DFT results

compound  system  method  remark  result
Si(001) surface with a 2×1 surface unit cell and H termination  reaction H* + H* → H2(g) (recombinative desorption) with one atom from each of two neighbouring top atoms that aren't dimerised (SiH-H and GeH-H), 2.36 nm² cell  transition-state theory on ωB97M-V//r2SCAN+rVV10  r2SCAN+rVV10 missed its lab check on barriers; a lower path may exist  common logarithm of the reaction rate constant over the barrier (s⁻¹) at T = 400 °C -5.8; common logarithm of the reaction rate constant over the barrier (s⁻¹) at T = 600 °C -1.4; common logarithm of the reaction rate constant over the barrier (s⁻¹) at T = 800 °C 1.4; common logarithm of the reaction rate constant over the barrier (s⁻¹) at T = 1000 °C 3.3
α-cristobalite SiO2(101) with 4.9 single silanols per nm²  reaction O-Hf(NEt2)3* → O-HfH(NEt2)2* + EtN=CHMe (β-hydride elimination; following O-H* + Hf(NEt2)4 → O-Hf(NEt2)3* + HNEt2; the grafted Hf is bonded to one O and one OH of the surface), 1.63 nm² cell  transition-state theory on RPBE//r2SCAN+rVV10  not checked against measurements; the products lie above the transition state  common logarithm of the reaction rate constant over the barrier (s⁻¹) at T = 100 °C -7.6; common logarithm of the reaction rate constant over the barrier (s⁻¹) at T = 200 °C -3.3; common logarithm of the reaction rate constant over the barrier (s⁻¹) at T = 300 °C -0.5; common logarithm of the reaction rate constant over the barrier (s⁻¹) at T = 400 °C 1.4
otherwise uncovered Si0.5Ge0.5(001)-2×1, commensurate with the silicon lattice at −2.0% strain  reaction SiH3* → SiH2* + H* (decomposition of an adsorbed fragment; the group's H moves to a surface Si atom that is three or more bonds from its site, and its Si atom bonds to a surface Ge atom that is two bonds from its site) at the two atoms of one dimer (Si-SiH3 and Si-H), 2.36 nm² cell  transition-state theory on RPBE//r2SCAN+rVV10  r2SCAN+rVV10 missed its lab check on barriers; a spin crossing wasn't calculated; a state with two lone dangling bonds may have a lower, spin-polarized form; a structure isn't fully relaxed; one random arrangement of the alloy; the reference surface relaxed to a lower form  common logarithm of the reaction rate constant over the barrier (s⁻¹) at T = 400 °C 3.5; common logarithm of the reaction rate constant over the barrier (s⁻¹) at T = 600 °C 5.6; common logarithm of the reaction rate constant over the barrier (s⁻¹) at T = 800 °C 6.9; common logarithm of the reaction rate constant over the barrier (s⁻¹) at T = 1000 °C 7.8